Q: What does r2SCAN give for a Zn atom (bonded to 5 O; 3.07 Å from the defect) at interstitial H (charge +1; as a hydroxyl; nearest metals Zn at 2.3 Å, In at 2.5 Å, Zn at 2.6 Å, Ga at 2.6 Å and Zn at 2.8 Å) in amorphous InGaZnO₄ (remark: such values missed their lab check; a learned potential made the glass; the sign means little, as η is near 1)?
A: The ⁶⁷Zn quadrupole coupling C_Q (eQV_zz/h) is -17.0 MHz and the η (EFG) is 0.97.